Calculated properties

| Compound | Symmetry | Method | Remark | Transverse elastic wave velocity in the polycrystal [km s⁻¹] | θ$_{D}$ from elastic constants [K] |
|---|---|---|---|---|---|
| Na$_{4}$Ta$_{3}$SbO$_{12}$ | P$\bar{1}$ | SevenNet-0 (machine-learned potential) | - | 3.680 | 527.8 |
| Cu$_{5}$NiO$_{8}$ | R$\bar{3}$m | CHGNet 0.3.0 (machine-learned potential) | - | 2.191 | 340.5 |
| ordered Mg$_{0.25}$Zn$_{0.75}$SiN$_{2}$ | P1 | PET-OMAD-S (machine-learned potential) | - | 5.011 | 760.1 |
| Ba5Sr3Zn4S12 | Pm | PET-MAD-S 1.6+D3(BJ) (machine-learned potential) | - | 2.592 | 292.6 |
| AlInGa2O6 | R3 | MACE-MPA-0 (machine-learned potential) | - | 3.745 | 571.5 |
| Sr$_{4}$H$_{4}$BrCl$_{3}$ | I4mm | PET-OMat-S (machine-learned potential) | - | 2.471 | 297.6 |
| ordered InSb$_{0.25}$P$_{0.75}$ | P$\bar{4}$3m | PBEsol | doubtful | 1.964 | 217.6 |
| HfMgB4 | Immm | PET-MAD-S 1.6 (machine-learned potential) | - | 4.507 | 690.8 |